Computed values

Crystal	Space group	System	Theory	Remark	Result	measured
B4 MgSe	-	(11-20) plane strained biaxially by +1.5%	MACE-MPA-0 (machine-learned potential)	-	volume 28 Å³ per atom	-
AlYN₂	R-3m, no. 166	-	DFT (PBE)	-	static permittivity 37	-
fluorite-type SrCl2	Fm-3m	-	DFT (PBEsol)	-	hole mass (harmonic mean over directions) 1.013 m_e	-
ordered Sn₀.₂₅Si₀.₇₅O₂	Cmmm, no. 65	lattice parameters set to GeSi₃O₈ values	HSE06@PBE	-	calculated band gap 6.2 eV	-
GaTe	-	two-dimensional structure	DFT (PBEsol)	-	electron affinity 4.0 eV	-
AlGa₃InAs₅	Imm2, no. 44	20% unlike-species pairs, Imm2 ordering	HSEsol	doubtful: it includes the strain energy of another functional's geometry	energy relative to the Imm2 order with 40% unlike pairs -2.383 meV/atom	-
fluorite-type Al2Cu	Fm-3m	+1.5% biaxial strain in the (001) plane	DFT (PBEsol)	-	density 4.077 g/cm³; mean distance to the nearest neighbour 2.496 Å; shortest distance from Al to its first shell of neighbours 2.496 Å; longest distance from Al to its first shell of neighbours 2.496 Å; strain normal to the (001) plane -1.187 %	unstrained Al2Cu (θ, tetragonal, I4/mcm): density 4.34 g/cm³
ordered Al₀.₅Ga₀.₅N	P3m1, no. 156	-	SevenNet-0 (machine-learned potential)	-	volume 11 Å³ per atom	-